Calculated properties

At the PET-OMAD-S (machine-learned potential) level, CuAu-ordered In₀.₅Ga₀.₅Sb [P4̄m2] shows a frequency of the highest optical mode at Γ in the computed cell of 198.6 cm⁻¹ and a mixing energy relative to InSb and GaSb in the F4̄3m structure of 14.22 meV atom⁻¹.
According to PBEsol, the scrutinyite-type SnO₂ (001) surface (slab thickness = 7.9 Å) has an electron affinity χ of 6.6 eV. When SnO2 (P42/mnm) is measured, the electron affinity is 4.8 eV.
At the LDA level, a two-dimensional (2D) nanosheet of PbSe [Cmcm] (3-layer-thick film) shows an energy of cleavage of 0.5 J/m^2.
At the PBE level, Bi substituting for Hf in HfTiBN [R3m] (1 in 7) shows a density of states within about 0.4 eV of the Fermi energy of 0.319 states/eV per atom.
According to PBE, substitutional Se on the S site in sphalerite (ZnS) (1-in-16 replacement) (remark: doubtful: it includes the strain energy of another functional's geometry) has a substitution energy of 0.3 eV.
At the PBE level, substitutional Cr on the Fe site in L12 Pd₃Fe [Pm3̄m] (1-in-8 replacement) shows an a-axis length of 3.891 angstrom, an avg. dopant–NN distance (12 neighbors) of 2.766 angstrom and a ΔV/V (per-atom volumes) of 0.317 %.
At the PET-OMat-S (machine-learned potential) level, ordered RuGe₀.₅Si₀.₅ [P2₁] shows a compression modulus of 179 GPa.
At the PBE level, ordered In₀.₅Al₀.₅P₀.₅Sb₀.₁₂₅As₀.₃₇₅ [Cm] (remark: doubtful: it includes the strain energy of another functional's geometry) shows an enthalpy of formation of -0.3 eV atom⁻¹.
At the PBE+D3(BJ) level, a two-dimensional (2D) nanosheet of Hg₂PBr [R3m] (thickness 1 layer) shows an average nearest-neighbor distance of 2.578 angstrom, a thickness between the outermost atoms of 4.025 angstrom and an a-axis length of 4.338 angstrom.
According to r2SCAN, ordered Mg₁.₅Zn₁.₅Al₂N₄ [C2] has a crystal density of 4.045 g cm⁻³, an average nearest-neighbor distance of 1.940 angstrom, an a-axis length of 10.75 angstrom, a cell length b of 6.780 angstrom, a length of lattice vector c of 5.509 angstrom and a conventional-cell β of 91.44 degrees.
At the r2SCAN+D3(BJ) level, Cd substituting for Sb (6-fold site) in Sb4S3Se3 [P21/m] (12.5% Cd) shows an a-axis length of 10.79 angstrom, a cell length b of 3.895 angstrom, a length of lattice vector c of 12.16 angstrom, an avg. dopant–NN distance (6 neighbors) of 2.786 angstrom and a ΔV/V (per-atom volumes) of -2.063 %.
According to PBEsol, Zn₂AsI [P3m1] (remark: doubtful: the gap is so narrow that the bands may be inverted) has a hole effective mass mh* harmonically averaged over directions of 0.134 m_0.